{"formula": "Pt3SSe5", "sg": "P3m1", "case": "neutral Pt vacancy defect (VPt) (site 2 of 3), 36-atom cell, from the pure elements", "xc": "PBE+D3(BJ)", "formation energy [eV]": 2.66}
{"formula": "Ga2SeS", "sg": "P3m1", "case": "neutral Ga vacancy defect (VGa) (site 8 of 8), 48-atom cell, from the pure elements", "xc": "PET-OMat-S+D3(BJ) (machine-learned potential)", "formation energy [eV]": 2.87}
{"formula": "ScGe2SbTe5", "sg": "P3m1", "case": "neutral Te vacancy defect (VTe) (next to 6 Ge), 36-atom cell, from the pure elements", "xc": "SevenNet-0 (machine-learned potential)", "remark": "doubtful: it includes the strain energy of another functional's geometry", "formation energy [eV]": 1.54}
{"formula": "InGa2Bi3", "sg": "P3m1", "case": "neutral Bi vacancy (next to 3 Ga and 1 In), 24-atom cell, from the pure elements", "xc": "PET-MAD-S 1.6 (machine-learned potential)", "formation energy [eV]": 1.79}
{"formula": "WMoS2Se2", "sg": "P3m1", "case": "neutral S vacancy defect (VS) (site 1 of 4), 36-atom cell, from the pure elements", "xc": "LDA", "remark": "doubtful: it includes the strain energy of another functional's geometry", "formation energy [eV]": 3.52}
{"formula": "H12CrN4Cl2I", "sg": "C2/m", "case": "neutral N-on-Cl antisite defect (NCl), 40-atom cell, from the pure elements", "xc": "LDA", "remark": "doubtful: it includes the strain energy of another functional's geometry", "formation energy [eV]": 2.64}
{"formula": "hP12-tungsten diboride", "sg": "P63/mmc", "case": "neutral B vacancy defect (VB) (site 1 of 3), 48-atom cell, B-rich", "xc": "PBE", "formation energy [eV]": 2.54}
{"formula": "rhombohedral BiAlO3", "case": "neutral O vacancy defect (VO), 40-atom cell, from the pure elements", "xc": "PBEsol", "formation energy [eV]": 4.99}
{"formula": "Hf2Nb2C2PN", "sg": "I4/mmm", "case": "neutral N-on-P antisite defect (NP), 32-atom cell, from the pure elements", "xc": "r2SCAN", "formation energy [eV]": -2.34}
{"formula": "PbCdSSe", "sg": "R3m", "case": "neutral native S interstitial (S_i), 28-atom cell, from the pure elements", "xc": "r2SCAN+rVV10", "formation energy [eV]": 1.05}
{"formula": "Si2TeS3", "sg": "C2", "case": "neutral S-on-Te antisite defect (STe), 36-atom cell, from the pure elements", "xc": "PET-OMAD-S+D3(BJ) (machine-learned potential)", "remark": "doubtful: it relaxed to a cell whose proportions differ from the given one's by over 8%", "formation energy [eV]": -1.26}
{"formula": "CdHgZn2S4", "sg": "P3m1", "case": "neutral Hg vacancy defect (VHg), 32-atom cell, from the pure elements", "xc": "PBE", "formation energy [eV]": 2.65}
{"formula": "Ta4CN", "sg": "P-3m1", "case": "neutral N vacancy, 24-atom cell, from the pure elements", "xc": "PET-OMat-S (machine-learned potential)", "formation energy [eV]": 2.51}
{"formula": "Na2Re2AsP", "sg": "P4mm", "case": "neutral Re vacancy defect (VRe), under +3% of biaxial strain in the (001) plane, 24-atom cell, from the pure elements", "xc": "PBE", "formation energy [eV]": -0.28}
{"formula": "orthorhombic ruthenium diboride", "case": "neutral native B interstitial (B_i), 24-atom cell, B-rich", "xc": "PBEsol", "formation energy [eV]": 2.82}
{"formula": "Ge3Si3N8", "sg": "R3", "case": "neutral Si vacancy defect (VSi), 28-atom cell, from the pure elements", "xc": "LDA", "remark": "doubtful: it includes the strain energy of another functional's geometry", "formation energy [eV]": 10.86}
{"formula": "CdO (cadmium monoxide)", "sg": "P42/mnm", "case": "neutral O vacancy defect (VO), 32-atom cell, O-rich", "xc": "r2SCAN", "formation energy [eV]": 2.66}
{"formula": "cubic perovskite BaNbO3", "sg": "Pm-3m", "case": "neutral Ba vacancy defect (VBa), 40-atom cell, from the pure elements", "xc": "PET-MAD-S 1.6 (machine-learned potential)", "formation energy [eV]": 2.88}
{"formula": "2H delafossite copper(I) aluminate", "case": "neutral Cu-on-Al antisite defect (CuAl), 32-atom cell, from the pure elements", "xc": "AM05", "remark": "doubtful: it includes the strain energy of another functional's geometry", "formation energy [eV]": 6.40}
{"formula": "Hf2AgCd", "sg": "P4mm", "case": "neutral native Cd interstitial (Cd_i), under -1.5% of biaxial strain in the (001) plane, 32-atom cell, from the pure elements", "xc": "vdW-DF-C09", "remark": "doubtful: it includes the strain energy of another functional's geometry", "formation energy [eV]": 2.92}
{"formula": "MgSn2O4", "sg": "Imma", "case": "neutral O vacancy (3-fold site), 28-atom cell, from the pure elements", "xc": "PBEsol", "remark": "doubtful: it includes the strain energy of another functional's geometry", "formation energy [eV]": 3.41}
{"formula": "Hg2ZnTe3", "sg": "C2", "case": "neutral Zn-on-Te antisite defect (ZnTe) (2-fold site), 24-atom cell, from the pure elements", "xc": "MACE-MPA-0 (machine-learned potential)", "formation energy [eV]": 1.06}
{"formula": "ScGeBi3Te7", "sg": "P3m1", "case": "neutral Te vacancy defect (VTe) (site 4 of 7), 36-atom cell, from the pure elements", "xc": "LDA", "remark": "doubtful: it includes the strain energy of another functional's geometry", "formation energy [eV]": 1.52}
{"formula": "SiC7", "sg": "P-42m", "case": "neutral H at an interstitial site (H_i), under +0.8% of biaxial strain in the (001) plane, 32-atom cell, C-rich", "xc": "PW91", "remark": "doubtful: it includes the strain energy of another functional's geometry", "formation energy [eV]": 2.70}